| compound | symmetry | system | functional | remark | heat of solution at saturation [eV] | change of volume [Å³ per solute atom] |
|---|---|---|---|---|---|---|
| Mn₂CoGe | Imm2, No. 44 | dilute As dopant | DFT (r2SCAN) | it replaces Ge | 0.87 | 1.8 |